low quartz (silicon(IV) oxide), C interstitial, total magnetization (μB): 0 for q = 0, 1 for q = -1 by r²SCAN (remark: such values missed their lab check) → Franck–Condon shift dFC in charge state 0, from the geometry of charge state -1 2.14 eV, Franck–Condon shift dFC in charge state -1, from the geometry of charge state 0 1.62 eV
monoclinic hafnium(IV) oxide, Te incorporated on the O sublattice, on O bonded to 4 Hf at 2.20 Å on average, magnetization 1 μB per cell at charge +5 and 0 μB per cell at charge +4, not the lowest-energy form at charge +4 by HSE06 (remark: it has rearranged away from the named sites; one charge is never the lowest (negative U); an unsure charge correction; such values missed their lab check) → Franck–Condon shift dFC in charge state +5, from the geometry of charge state +4 0.88 eV, S (q = +5, from the q = +4 geometry) 30, effective phonon frequency ħΩ for charge state +5 in the +5/+4 configuration coordinate diagram 22 meV, Franck–Condon shift dFC in charge state +4, from the geometry of charge state +5 0.94 eV, S (q = +4, from the q = +5 geometry) 32, effective phonon frequency ħΩ for charge state +4 in the +5/+4 configuration coordinate diagram 23 meV
4H-carborundum, Os incorporated on the Si sublattice, at the h site of Si, total magnetic moment 0 μ_B for q = 0 and 1 μ_B for q = -1 by r²SCAN (remark: such values missed their lab check) → Franck–Condon shift dFC in charge state 0, from the geometry of charge state -1 0.25 eV, S (q = 0, from the q = -1 geometry) 2.8, effective phonon frequency ħΩ for charge state 0 in the 0/-1 configuration coordinate diagram 74 meV, Franck–Condon shift dFC in charge state -1, from the geometry of charge state 0 0.23 eV, S (q = -1, from the q = 0 geometry) 2.7, effective phonon frequency ħΩ for charge state -1 in the 0/-1 configuration coordinate diagram 71 meV
zinc-blende SiGe, Fe incorporated on the Si sublattice, ordered-alloy cell, N↑ − N↓ equivalent to 4 μB with defect charge 0 and 5 μB with defect charge -1 by HSE06 (remark: the spin is unsure; such values missed their lab check) → Franck–Condon shift dFC in charge state 0, from the geometry of charge state -1 0.04 eV, S (q = 0, from the q = -1 geometry) 2.6, effective phonon frequency ħΩ for charge state 0 in the 0/-1 configuration coordinate diagram 15 meV, Franck–Condon shift dFC in charge state -1, from the geometry of charge state 0 0.05 eV, S (q = -1, from the q = 0 geometry) 3.1, effective phonon frequency ħΩ for charge state -1 in the 0/-1 configuration coordinate diagram 17 meV
elemental silicon-I, defect pair of a substitutional Al dopant and a substitutional Au dopant, total magnetization (μB): 2 for q = 0, 1 for q = -1 by HSE06 (remark: the spin is unsure; such values missed their lab check) → Franck–Condon shift dFC in charge state 0, from the geometry of charge state -1 0.14 eV, S (q = 0, from the q = -1 geometry) 9.4, effective phonon frequency ħΩ for charge state 0 in the 0/-1 configuration coordinate diagram 15 meV, Franck–Condon shift dFC in charge state -1, from the geometry of charge state 0 0.14 eV, S (q = -1, from the q = 0 geometry) 9.6, effective phonon frequency ħΩ for charge state -1 in the 0/-1 configuration coordinate diagram 15 meV
hexagonal gallium mononitride, Na incorporated on the Ga sublattice, total magnetization (μB): 1 for q = -1, 0 for q = -2 by DD-r²SCAN (remark: such values missed their lab check) → Franck–Condon shift dFC in charge state -1, from the geometry of charge state -2 0.56 eV, S (q = -1, from the q = -2 geometry) 13, effective phonon frequency ħΩ for charge state -1 in the -1/-2 configuration coordinate diagram 36 meV, Franck–Condon shift dFC in charge state -2, from the geometry of charge state -1 0.66 eV, S (q = -2, from the q = -1 geometry) 15, effective phonon frequency ħΩ for charge state -2 in the -1/-2 configuration coordinate diagram 40 meV
InGaZnO₄ (indium gallium zinc oxide) in P2/m, defect pair of Sn incorporated on the In sublattice and a vacancy on the O sublattice, ordered cation arrangement, In site coordinated by 6 O (mean bond 2.19 Å), O site coordinated by 1 Ga + 3 In (mean bond 2.15 Å), magnetization 0 μB in the +3 charge state and 1 μB in the +2 charge state, metastable geometry in the +2 charge state by HISS (remark: one charge is never the lowest (negative U); the pair isn't bound at some charges; from an extrapolated curve; such values missed their lab check) → Franck–Condon shift dFC in charge state +2, from the geometry of charge state +3 1.06 eV
β-gallium sesquioxide, vacancy on the O sublattice, on O bonded to 3 Ga at 1.87 Å on average, magnetization 1 μB per cell at charge +1 and 0 μB per cell at charge 0, not the lowest-energy form at charge +1 by HSE06 (remark: one charge is never the lowest (negative U); such values missed their lab check) → Franck–Condon shift dFC in charge state +1, from the geometry of charge state 0 1.25 eV, S (q = +1, from the q = 0 geometry) 42, effective phonon frequency ħΩ for charge state +1 in the +1/0 configuration coordinate diagram 25 meV, Franck–Condon shift dFC in charge state 0, from the geometry of charge state +1 1.40 eV, S (q = 0, from the q = +1 geometry) 39, effective phonon frequency ħΩ for charge state 0 in the +1/0 configuration coordinate diagram 31 meV
alpha-Al2O3 in R-3c, vacancy of O, net spin 0 μB at charge 0 and 1 μB at charge -1 by r²SCAN (remark: one charge is never the lowest (negative U); such values missed their lab check) → Franck–Condon shift dFC in charge state 0, from the geometry of charge state -1 1.83 eV, S (q = 0, from the q = -1 geometry) 40, effective phonon frequency ħΩ for charge state 0 in the 0/-1 configuration coordinate diagram 39 meV, effective phonon frequency ħΩ for charge state -1 in the 0/-1 configuration coordinate diagram 36 meV, PL FWHM (0 K, hole capture, initial charge -1) 0.72 eV
β-Si3N4 in P63/m, O on N's site, on the N site with 3 Si neighbours at a mean 1.73 Å, net spin 1 μB at charge 0 and 0 μB at charge -1 by r²SCAN (remark: one charge is never the lowest (negative U); such values missed their lab check) → Franck–Condon shift dFC in charge state 0, from the geometry of charge state -1 1.21 eV, S (q = 0, from the q = -1 geometry) 23, effective phonon frequency ħΩ for charge state 0 in the 0/-1 configuration coordinate diagram 47 meV, Franck–Condon shift dFC in charge state -1, from the geometry of charge state 0 1.24 eV, S (q = -1, from the q = 0 geometry) 23, effective phonon frequency ħΩ for charge state -1 in the 0/-1 configuration coordinate diagram 48 meV